First-principles data

Q: What does RPBE//rev-vdW-DF2 give for Al(CH3)3 adsorbed on Al/Sc-terminated Al3Sc(111) precovered with 8.6 Cl per nm² (1.16 nm² cell) (remark: the same calculation in rev-vdW-DF2 missed its lab check on clean surfaces; it binds differently on the clean surface)?
A: The ΔE_ads relative to the clean surface (positive = weaker adsorption) is 0.67 eV.

Q: What does rev-vdW-DF2 give for Ni(cyclo[CCHCHCHCH]) adsorbed on Al/Ni-terminated NiAl(110) precovered with 1.8 Ni(Cp) per nm² (supercell area of 1.64 nm²) (remark: this method missed its lab check on clean surfaces; the clean surface's cell may differ in width)?
A: The ΔE_ads relative to the clean surface (positive = weaker adsorption) is -0.01 eV.

Q: What does r²SCAN+rVV10//rev-vdW-DF2 give for SiH3Cl adsorbed on Si-terminated NiSi2(111) precovered with 3.3 (EtCp) per nm² (1.54 nm² cell) (remark: the same calculation in rev-vdW-DF2 missed its lab check on clean surfaces; the layer has a lower arrangement that the search missed; the search may have missed a lower arrangement of the layer; the clean surface's cell may differ in width)?
A: The ΔE_ads relative to the clean surface (positive = weaker adsorption) is -0.04 eV.

Task: estimate the RPBE//rev-vdW-DF2 result for atomic H coadsorbed with acetylacetonate on Ru(0001) (acac preadsorbed at 2.5 per nm²) (1.59 nm² cell, acac: acetylacetonate) (remark: the same calculation in rev-vdW-DF2 missed its lab check on clean surfaces; the clean surface's cell may differ in width).
Answer: ΔE_ads relative to the clean surface (positive = weaker adsorption) -0.07 eV

Q: What does r²SCAN+rVV10//rev-vdW-DF2 give for atomic O adsorbed on Mo(110) precovered with 1.7 PhEt per nm² (1.75 nm² cell, PhEt: ethylbenzene) (remark: the same calculation in rev-vdW-DF2 missed its lab check on clean surfaces; the search may have missed a lower arrangement of the layer; the clean surface's cell may differ in width)?
A: The ΔE_ads relative to the clean surface (positive = weaker adsorption) is -0.07 eV.

Task: estimate the optB88-vdW//rev-vdW-DF2 result for Cu(hfac)2 adsorbed on Al-terminated θ-CuAl2(001) precovered with 2.7 C2H5 per nm² (1.83 nm² cell, hfac: hexafluoroacetylacetonate) (remark: the same calculation in rev-vdW-DF2 missed its lab check on clean surfaces; the surface itself rearranges; it may split as it lands; it binds differently on the clean surface).
Answer: ΔE_ads relative to the clean surface (positive = weaker adsorption) 0.24 eV

Q: What does rev-vdW-DF2 give for Rh(CH2CHCHCH2)Cp adsorbed on Rh(211) precovered with 11.2 H per nm² (1.78 nm² cell) (remark: this method missed its lab check on clean surfaces; it binds differently on the clean surface)?
A: The ΔE_ads relative to the clean surface (positive = weaker adsorption) is 1.00 eV.

Q: What does rev-vdW-DF2 give for Si3H8 adsorbed on Si-terminated tetragonal MoSi2(112) precovered with 12.1 O per nm² (1.24 nm² cell) (remark: this method missed its lab check on clean surfaces; the surface itself rearranges; the layer has a lower arrangement that the search missed; may include a further rebuilding of the surface; it binds differently on the clean surface)?
A: The ΔE_ads relative to the clean surface (positive = weaker adsorption) is -0.22 eV.

Task: estimate the r²SCAN+rVV10//rev-vdW-DF2 result for the O2 adsorbate on Ir(111) precovered with ethylcyclopentadienyl at an areal density of 1.9 nm⁻² (supercell area of 1.61 nm²) (remark: the same calculation in rev-vdW-DF2 missed its lab check on clean surfaces; the clean surface's cell may differ in width).
Answer: ΔE_ads relative to the clean surface (positive = weaker adsorption) -0.10 eV

Q: What does RPBE//rev-vdW-DF2 give for Co(tmeda)Cl2 adsorbed on Co/Si-terminated CoSi(100) precovered with 16.6 Si per nm² (1.56 nm² cell, tmeda: tetramethylethylenediamine) (remark: the same calculation in rev-vdW-DF2 missed its lab check on clean surfaces; the surface itself rearranges; the layer rearranges into a lower form than its reference; an adsorbed state may be short-lived; it binds differently on the clean surface)?
A: The ΔE_ads relative to the clean surface (positive = weaker adsorption) is 0.40 eV.

Q: What does RPBE//rev-vdW-DF2 give for Ti(CH3)2Cp2 adsorbed on Si-terminated C54-TiSi2(111) precovered with 17.6 Ti per nm² (1.82 nm² cell) (remark: the same calculation in rev-vdW-DF2 missed its lab check on clean surfaces; the program warned about an electronic state; it may split as it lands; it binds differently on the clean surface)?
A: The ΔE_ads relative to the clean surface (positive = weaker adsorption) is -1.10 eV.

Q: What does RPBE//rev-vdW-DF2 give for Ru(chd)(CO)3 adsorbed on Al-terminated RuAl(100) precovered with 14.9 Al per nm² (1.61 nm² cell, chd: 1,3-cyclohexadiene) (remark: the same calculation in rev-vdW-DF2 missed its lab check on clean surfaces; the surface itself rearranges; the layer is metastable; it binds differently on the clean surface)?
A: The ΔE_ads relative to the clean surface (positive = weaker adsorption) is 0.28 eV.

Q: What does rev-vdW-DF2 give for Co(CH2CHCH2)(CO)3 adsorbed on Al/Co-terminated CoAl(110) precovered with 6.3 CH3 per nm² (1.6 nm² cell) (remark: this method missed its lab check on clean surfaces; the program warned about an electronic state; it binds differently on the clean surface)?
A: The ΔE_ads relative to the clean surface (positive = weaker adsorption) is 0.18 eV.

Task: estimate the optB88-vdW//rev-vdW-DF2 result for H2 adsorbed on Si-terminated CoSi2(111) precovered with 2.0 Co(Cp) per nm² (supercell area of 1.49 nm²) (remark: the same calculation in rev-vdW-DF2 missed its lab check on clean surfaces; the clean surface's cell may differ in width).
Answer: ΔE_ads relative to the clean surface (positive = weaker adsorption) -0.06 eV